DFT results

NiAl (No. 221), randomly distributed Pd_Ni substitutional defects, 25.0 defects per 100 lattice sites, i.e. 50% of the Ni sublattice
functional: PBEsol
RMS atomic displacement from lattice sites: 0.08 Å
max. principal strain vs. ideal crystal of equal volume, any cell, ±2 % points: 0.4 %

CuAl2 (I4/mcm), randomly placed Sn atoms on Al sites, 6.2 per 100 lattice sites, or 9% of the Al sites
functional: PBEsol
RMS atomic displacement from lattice sites: 0.08 Å
max. principal strain vs. ideal crystal of equal volume, any cell, ±2 % points: 0.9 %